Simulation summary

| crystal | symmetry | case | theory | remark | net magnetic moment μ [μB per atom] |
|---|---|---|---|---|---|
| Al5Co | No. 164 | - | r²SCAN | - | 0.1 |
| CsNiI3 | P63/mmc | (10-10) surface, 13.7 Å film | HSEsol | not the ground state | 0.4 |
| Al5Ni2PtCo2 | - | (101)-oriented film, roughly 8 angstroms thick, using the ordered phase's crystallographic axes | HSE | - | 0.4 |
| MnTiO4 | No. 119 | (100) facet, 3.7 Å thick | r²SCAN | - | 0.5 |
| Cu2CeLiP2 | - | (11-20)-oriented film, t ≈ 8 Å, outermost Ce atoms replaced with La | r²SCAN | - | 0.1 |
| Ru2RhCo3 | P3m1 | (11-20) surface, 3.9 Å film | GGA-PBEsol | - | 1.0 |
| Ni2Pt3Co | No. 12 | (100) facet, 19.4 Å thick | PBEsol+SOC | - | 0.7 |
| PdCo3Fe4 | No. 139 | (100) facet, 3.8 Å thick | HISS | - | 2.4 |